{"formula": "tetragonal PdPtGe", "sg": "I-4m2, No. 119", "xc": "PET-OMat-S (machine-learned potential)", "VRH shear modulus G [GPa]": 38.80, "Young's modulus (Voigt–Reuss–Hill average) [GPa]": 107.4, "elastic modulus C11 [GPa]": 194.8, "elastic modulus C12 [GPa]": 148.9, "elastic modulus C13 [GPa]": 136.4, "elastic modulus C33 [GPa]": 171.9}
{"formula": "hexagonal YGa2", "sg": "P6/mmm, No. 191", "xc": "PET-OMAD-S (machine-learned potential)", "VRH shear modulus G [GPa]": 54.07, "Young's modulus (Voigt–Reuss–Hill average) [GPa]": 130.1, "elastic modulus C11 [GPa]": 172.9, "elastic modulus C12 [GPa]": 53.70, "elastic modulus C13 [GPa]": 32.92, "elastic modulus C33 [GPa]": 101.2}
{"formula": "NbRuPtCu", "sg": "P4mm", "xc": "PET-MAD-S 1.6 (machine-learned potential)", "VRH shear modulus G [GPa]": 45.52, "Young's modulus (Voigt–Reuss–Hill average) [GPa]": 127.3, "elastic modulus C11 [GPa]": 263.6, "elastic modulus C12 [GPa]": 258.4, "elastic modulus C13 [GPa]": 127.6, "elastic modulus C33 [GPa]": 331.3}
{"formula": "ScGaN2", "sg": "P3m1", "case": "on the lattice of ScInN2", "xc": "PET-OMAD-S (machine-learned potential)", "VRH shear modulus G [GPa]": 55.61, "Young's modulus (Voigt–Reuss–Hill average) [GPa]": 135.5, "elastic modulus C11 [GPa]": 158.8, "elastic modulus C12 [GPa]": 40.95, "elastic modulus C13 [GPa]": 44.81, "elastic modulus C33 [GPa]": 144.1}
{"formula": "tetragonal ordered In0.75Al0.25P", "sg": "P-4m2, No. 115", "xc": "PET-OMAD-S (machine-learned potential)", "VRH shear modulus G [GPa]": 33.00, "Young's modulus (Voigt–Reuss–Hill average) [GPa]": 85.54, "elastic modulus C11 [GPa]": 121.1, "elastic modulus C12 [GPa]": 34.13, "elastic modulus C13 [GPa]": 55.59, "elastic modulus C33 [GPa]": 96.26}
{"formula": "rhombohedral CsBiSe2", "sg": "R-3m, No. 166", "xc": "DFT-PBEsol", "VRH shear modulus G [GPa]": 19.16, "Young's modulus (Voigt–Reuss–Hill average) [GPa]": 48.61, "elastic modulus C11 [GPa]": 60.20, "elastic modulus C12 [GPa]": 16.78, "elastic modulus C13 [GPa]": 24.77}
{"formula": "gersdorffite-P213 (nickel arsenic sulfide)", "xc": "PET-OMAD-S (machine-learned potential)", "VRH shear modulus G [GPa]": 64.80, "Young's modulus (Voigt–Reuss–Hill average) [GPa]": 164.6, "elastic modulus C11 [GPa]": 224.1, "elastic modulus C12 [GPa]": 66.92, "elastic modulus C44 [GPa]": 56.94, "Poisson's ratio (Hill)": 0.270}
{"formula": "TaNbRu2", "sg": "P4/mmm", "xc": "MACE-MPA-0 (machine-learned potential)", "VRH shear modulus G [GPa]": 65.40, "Young's modulus (Voigt–Reuss–Hill average) [GPa]": 177.1, "elastic modulus C11 [GPa]": 324.2, "elastic modulus C12 [GPa]": 121.7, "elastic modulus C13 [GPa]": 142.9, "elastic modulus C33 [GPa]": 360.6}